Simulation summary

- GaAlN2 (Pmm2): HSE06 calculated E_gap 4.08 eV
- Cu2CdSiTe4 (C2): B3PW91 calculated E_gap 1.73 eV
- strontium hafnium sulfide (Cmcm): M08-SO calculated E_gap 3.99 eV
- ScIn2Ga2N5 (R3m): HSE06 calculated E_gap 1.62 eV
- PS (C2/c), at 3 GPa: r2SCAN+D3(BJ) calculated E_gap 1.77 eV
- Ba2GaFe3O8 (P3): r2SCAN (remark: not the ground state) calculated E_gap 1.20 eV
- ZrZnPbAl (Pmmm), biaxially strained by -2.4% in the (001) plane, cell otherwise fixed: LDA (VWN) calculated E_gap 0.00 eV
- CsNa2NbO4 (I-42m): HSE06 calculated E_gap 5.44 eV